DD-PBE0 gives SiGeO₄ (P2/c, no. 13) a calculated band gap of 6.5 eV.